First-principles data

* Ba4SO3 [P-43m]: MACE-MPA-0 (machine-learned potential) frequency of the highest optical mode at Γ in the computed cell 341.2 cm^-1, energy of mixing ΔE_mix (reference states: BaO and BaS, both in space group F-43m) 46.95 meV atom⁻¹
* CsRb2Na15As6 [P31m]: PET-OMAD-S+D3(BJ) (machine-learned potential) frequency of the highest optical mode at Γ in the computed cell 230.6 cm^-1, energy of mixing ΔE_mix (reference states: RbNa5As2 and CsNa5As2, both in space group P3m1) 2.052 meV atom⁻¹
* Zr2TiCo3Cu6 [Fmmm]: SevenNet-l3i5 (machine-learned potential) frequency of the highest optical mode at Γ in the computed cell 253.4 cm^-1, energy of mixing ΔE_mix (reference states: ZrCoCu2 and TiCoCu2, both in space group I4/mmm) 11.66 meV atom⁻¹
* VSn2O6 [C2/m]: GAM frequency of the highest optical mode at Γ in the computed cell 711.3 cm^-1, highest spin moment of any atom 1.139 μ_B, energy of mixing ΔE_mix (reference states: SnO2 and VO2, both in space group C2/m) 56.06 meV atom⁻¹